We ran r2SCAN on Ba₅Os₂O₉Br₂ [P6₃/mmc] and found that its Ba 5p electron count per atom (filled states) is 5.9, its Ba 5p-band center vs. VBM (occupied states) is -12.28 eV, its Os 5d electron count per atom (filled states) is 5.3, its Os 5d-band center vs. VBM (occupied states) is -4.51 eV, its O 2p electron count per atom (filled states) is 5.0 and its O 2p-band center vs. VBM (occupied states) is -3.40 eV.
When Ni₅V(PO₄)₆ [R3] is calculated with r2SCAN+U, the O 2p electron count per atom (filled states) is 5.0 and the O 2p-band center vs. VBM (occupied states) is -3.20 eV.